Simulation summary

Within r²SCAN+DMFT at 600 K with no U on the anions, O₄Ti₂V (space group C2/c) (double counting: following, bands: r2scan, kelvin: 600, wavelength: 633) (remark: as a metal, which may be false) is found to have a paramagnetic-phase gap from DMFT optics of 0.0 eV, a DMFT-calculated reflectivity R at λ = 633 nm of 18 %, an α_DMFT(λ = 633 nm) of 19.6 per μm, a DMFT optical conductivity integrated up to 0.5 eV, normalized to the band-structure value of 33 %, a fraction of incident solar energy absorbed by the flat metal surface in DMFT of 74 % and a daylight transmittance of a 10 nm film of the metal from dynamical mean-field theory of 74 %.

Within r²SCAN+DMFT at 600 K with no U on the anions, double perovskite MnNd₂NiO₆ (double counting: following, bands: r2scan, kelvin: 600, wavelength: 633) (remark: 4f levels left out) is found to have a paramagnetic-phase gap from DMFT optics of 2.3 eV, a DMFT-calculated reflectivity R at λ = 633 nm of 18 %, an α_DMFT(λ = 633 nm) of 0.0 per μm, a photon energy at α = 5 × 10⁴ cm⁻¹ for an insulator in DMFT of 2.6 eV and a DMFT solar absorptance of a 200 nm film of 16 %.